Computed values

When gaseous WF5(NiPr2) (name: (diisopropylamido)pentafluorotungsten) is calculated with ωB97M-V//ωB97X-D3(BJ), the weight of W-centered 5d orbitals in the relaxed anion's excess-electron orbital is 70 %, the weight of F-centered 2p orbitals in the relaxed anion's excess-electron orbital is 21 %, the weight of the relaxed anion's excess-electron orbital outside the span of the occupied free-atom shells is 5 % and the r_rms of the extra electron's orbital in the relaxed anion is 1.4 Å.